DFT results

GGA-PBEsol run on cubic zirconium rhodium arsenide (ZrRhAs) in No. 216, neutral Rh self-interstitial (Rh_i), 24 atoms per supercell finished: net spin moment of the cell = 1 μB, largest spin moment on one atom = 0.447 μB
r²SCAN run on rhombohedral Sr-La-Mg-In compound Sr3LaMgIn3 in No. 160 finished: density = 4.826 g/cm³, mean distance to the nearest neighbour = 3.468 Å, lattice constant a = 5.714 Å, lattice constant c = 28.13 Å, mean distance from La to its 8 nearest neighbours = 3.507 Å, mean distance from Sr to its 8 nearest neighbours = 3.505 Å
r²SCAN run on trigonal Zr-Pt-Pd-Zn compound Zr3PtPd2Zn3 in No. 157, In on the Pd site (InPd), site fraction 1/6 finished: lattice constant a = 7.177 Å, lattice constant c = 3.563 Å, mean distance from the doped site to its 9 nearest neighbours = 2.880 Å, change in volume per atom = 1.750 %
GGA-PBEsol run on Ag3AuIn4O8 in R-3m finished: bulk modulus = 126 GPa
revTPSS run on trigonal ordered Hg0.125Zn0.875S in No. 156, neutral Hg on the Zn site (HgZn) (site 4 of 7), 48 atoms per supercell finished: calculated widest gap near the Fermi level = 1.112 eV, calculated gap between filled and empty levels = 1.112 eV
r²SCAN run on orthorhombic KCaCl3 (potassium calcium trichloride) in No. 63, Sr on the Ca site (SrCa), site fraction 1/6 finished: substitution energy = -0.07 eV
LDA run on 2H-molybdenum(IV) telluride in No. 194, Ag on the Mo site (AgMo), site fraction 1/8 (remark: doubtful: the moment doesn't fit the electron count, so bands are partly filled on this k-mesh) finished: net spin moment of the cell = 0.779 μB, largest spin moment on one atom = 0.609 μB
SOGGA run on monoclinic silver gold gallium fluoride (Ag2AuGaF6) in No. 12, neutral Cu interstitial (Cu_i), relative to the pure elements, supercell of 30 atoms (remark: doubtful: it includes the strain energy of another functional's geometry) finished: defect formation energy = 1.31 eV
r²SCAN run on tetragonal vanadium selenide (V5Se4) in No. 87, (101) facet, 6.2 Å thin film finished: surface energy = 1.26 J/m²
MS1 run on trigonal ZnHg7Se4Te4 in No. 156 (remark: doubtful: it includes the strain energy of another functional's geometry) finished: energy of formation = -0.24 eV per atom
r²SCAN run on In7AlAs5Sb3 in Pm, neutral In interstitial, 32-atom cell, from the pure elements (remark: doubtful) finished: defect formation energy = 2.58 eV
PET-OMAD-S (machine-learned potential) run on TiPdZnAl in F-43m, (110) surface, 8.7 Å film finished: surface energy = 1.51 J/m²
vdW-DF-cx run on Hf-Nb-Ag compound HfNbAg, (100) surface slab, thickness ≈ 8 Å finished: work function = 3.31 eV
GGA-PBEsol run on W2MoGe2Si4 in I4mm finished: bulk modulus = 214 GPa
PET-OMat-S (machine-learned potential) run on MnFe2 in Fmmm, (001) surface, 6.0 Å film finished: surface energy = 2.50 J/m²
PET-OMat-S (machine-learned potential) run on cubic V-Au-Ni compound VAuNi4 in No. 216 finished: volume = 12.3 Å³ per atom
HSE run on Rb2ZrBr6 in Fm-3m, (111) surface, 12.3 Å film finished: calculated band gap = 4.02 eV
GGA-PBEsol run on triclinic Rb3K5Pd4S4Se4 in No. 1 finished: calculated band gap = 0.92 eV
PBEsol+DMFT run on tetragonal manganese germanide (Mn3Ge) in No. 139 finished: largest lasting moment of a d shell in the paramagnet = 2.086 μB, largest instantaneous moment of a d shell = 2.682 μB
PET-OMat-S (machine-learned potential) run on Al3In5P8 in C2/m finished: shear modulus (Hill average) = 20.21 GPa, Young's modulus (Hill average) = 54.93 GPa, highest zone-centre vibration of the computed cell = 336.5 cm⁻¹, Poisson's ratio (Hill average) = 0.359, longitudinal speed of sound in a polycrystal = 4.424 km/s, transverse speed of sound in a polycrystal = 2.077 km/s
MACE-MPA-0 (machine-learned potential) run on rhombohedral In6AlP5Sb2 in No. 160 finished: shear modulus (Hill average) = 22.09 GPa, Young's modulus (Hill average) = 58.67 GPa, elastic constant C11 = 91.47 GPa, elastic constant C12 = 41.26 GPa, elastic constant C13 = 37.28 GPa, elastic constant C33 = 97.93 GPa
rVV10 run on Sn2TeSe6 in C2/m finished: volume = 27.9 Å³ per atom
GGA-PBEsol run on rhombohedral Pt-Cu compound Pt3Cu4 in No. 160, (11-20) facet, 4.0 Å thin film finished: work function = 5.04 eV
r²SCAN run on orthorhombic lanthanum nickel antimonide (La5Ni2Sb) in No. 69, Si on the Sb site (SiSb), site fraction 1/4 finished: substitution energy = 1.24 eV
GGA-PBEsol run on CaSc2Zn9 in C2/m, neutral Zn-on-Sc antisite, 36-atom cell finished: density of states within about 0.4 eV of the Fermi level = 0.503 states/eV per atom
HSE run on Fr2SiCl6 in Fm-3m, Se substituting for Cl, 1 in 24 (remark: doubtful: the run may have ended in a false, metastable or unconverged electronic or spin state) finished: calculated widest gap near the Fermi level = 2.715 eV, calculated gap between filled and empty levels = 0.000 eV
LDA run on monoclinic KCaBrI2 in No. 11, (010) facet, 4.6 Å thin film finished: electron affinity = 2.36 eV
GGA-PBEsol run on CsAg3F6 in P1, neutral Ag interstitial, 30-atom cell (remark: doubtful: the moment doesn't fit the electron count, so bands are partly filled on this k-mesh) finished: net spin moment of the cell = 0.657 μB, largest spin moment on one atom = 0.251 μB
GGA-PBEsol run on monoclinic Al2S3 (dialuminum trisulfide) in No. 12, (100) facet, 14.9 Å thin film finished: surface energy = 0.27 J/m²
r²SCAN run on tetragonal Cs2ZrBr5I in No. 107, Rb on the Cs site (RbCs), site fraction 1/8 finished: lattice constant a = 7.877 Å, lattice constant c = 11.15 Å, mean distance from the doped site to its 12 nearest neighbours = 3.914 Å, change in volume per atom = -0.676 %
GGA-PBEsol run on rhombohedral Ru-Co compound Ru5Co in No. 155, neutral vacancy on the Co sublattice (VCo), 24 atoms per supercell finished: mean outward shift of the defect site's first shell of neighbours = -0.004 Å, largest shift of a host atom = 0.017 Å
SG4 run on orthorhombic Au-Cu compound AuCu in No. 51 finished: density of states within about 0.4 eV of the Fermi level = 0.294 states/eV per atom